* C3H5ClN2O (space group P2_1/c): r²SCAN+rVV10 per-atom electron population of the occupied N(2p) states 3.2, occupied N 2p band centre relative to the VBM -6.38 eV, per-atom electron population of the occupied Cl(3p) states 5.7, occupied Cl 3p band centre relative to the VBM -0.47 eV
* PbUTe2O8 (space group P2_1/c): r²SCAN+rVV10 lead electric field gradient (V_zz) -23.0 ×10²¹ V/m², asymmetry parameter η of the Pb EFG tensor 0.63, uranium electric field gradient (V_zz) 71.8 ×10²¹ V/m², asymmetry parameter η of the U EFG tensor 0.75
* Sc3Cu2Zn4 (space group C2/m): r2SCAN meta-GGA first-neighbor distance r(Zn–Zn) 2.46 Å, shortest Cu–Zn bond length 2.47 Å, shortest Sc–Zn bond length 2.81 Å, shortest Sc–Cu bond length 2.82 Å
* Ca2Sc4P3O2 (space group I4/mmm): r2SCAN meta-GGA elastic tensor component C11 195 GPa, elastic tensor component C12 89.3 GPa, elastic tensor component C13 41.3 GPa, elastic tensor component C33 163 GPa, elastic tensor component C44 53.2 GPa, elastic tensor component C66 56.5 GPa
* Sc4Rh2Pt3 (space group C2/m): r2SCAN meta-GGA rhodium electric field gradient (V_zz) -9.63 ×10²¹ V/m², asymmetry parameter η of the Rh EFG tensor 0.48
* Cs2TlSb (space group P21/m): r²SCAN+rVV10 shortest Tl–Sb bond length 3.00 Å, shortest Cs–Sb bond length 3.85 Å
* Y2HfRh5B2 (space group P4/mbm): r2SCAN meta-GGA D(E_F) 0.23 per eV per atom
* GdY2PtAu2In3 (space group Amm2), 155Gd Mössbauer spectrum: r2SCAN meta-GGA Gd isomer shift relative to the SmPd3 source 0.40 mm/s, nuclear quadrupole coupling constant of gadolinium -1.66 mm/s, gadolinium electric field gradient (V_zz) -3.78 ×10²¹ V/m², asymmetry parameter η of the Gd EFG tensor 0.73
* Pt2CuAl (space group I4/mmm): r2SCAN meta-GGA shortest Pt–Al bond length 2.64 Å, shortest Pt–Cu bond length 2.64 Å
* LiPtF5 (space group C2/c): r2SCAN meta-GGA m_e* 1.70 mₑ
* Ba2AuO2Br (space group R-3m): HSE06 hybrid DFT calculated minimum direct band gap 3.48 eV, calculated E_g^SOC 3.36 eV, calculated min. direct gap (incl. SOC) 3.36 eV
* Ga2GeTe (space group I-42d): r²SCAN+rVV10 m_e* 0.06 mₑ